Simulation summary

Task: estimate the PBEsol+U result for a sheet of Cl2 Zn1 (under an in-plane biaxial strain of +0.75%).
Answer: VBM depth below vacuum 7.9 eV

Task: estimate the PBEsol+D3(BJ) result for a sheet of Ge1 Se6 Sn2 (under an in-plane biaxial strain of -1%).
Answer: VBM depth below vacuum 5.6 eV

Q: What does r2SCAN meta-GGA give for a sheet of In2TeSe (remark: doubtful)?
A: The VBM depth below vacuum is 6.0 eV.

Task: estimate the optB88-vdW result for a sheet of S1 Se1 W1 (remark: doubtful).
Answer: VBM depth below vacuum 6.0 eV

Q: What does HSE06 hybrid DFT give for a sheet of ordered MoSSe0.5Te0.5 (remark: doubtful)?
A: The VBM depth below vacuum is 6.1 eV.

Task: estimate the r2SCAN meta-GGA result for a sheet of PbI2.
Answer: VBM depth below vacuum 6.7 eV

Task: estimate the HSE06@PBE result for a sheet of ordered W0.5Mo0.5S1.5Te0.5 (remark: doubtful).
Answer: VBM depth below vacuum 6.1 eV

Task: estimate the HSE06 hybrid DFT result for a sheet of Bi1 Ge1 Sb1 Te4 (under an in-plane biaxial strain of +1.2%) (remark: doubtful).
Answer: VBM depth below vacuum 5.6 eV